DFT results

orthorhombic W3Ti (No. 65), (010) face, d_slab = 4.5 Å by DFT (PBEsol) → surface energy γ 3.21 J m⁻²